| formula | system | functional | remark | vertical -1 → -2 trap level referenced to the VBM of 4H-SiC [eV] | reorganisation energy released in charge state -2 after vertical charge transition from -1 [eV] | vertical -2 → -1 trap level referenced to the VBM of 4H-SiC [eV] | reorganisation energy released in charge state -1 after vertical charge transition from -2 [eV] | ΔQ (-1/-2) [amu^½ Å] |
|---|---|---|---|---|---|---|---|---|
| C vacancy near the interface of SiO2 on 4H-SiC(11-20) | interface 1, 3.8 Å deep in SiC (4H polytype), site with Si coordination number 4 | hybrid DFT (HSE06) | one site in one model; a metastable level; this method missed its lab check; includes rebonding | 3.58 | 0.75 | 2.22 | 0.61 | 3.4 |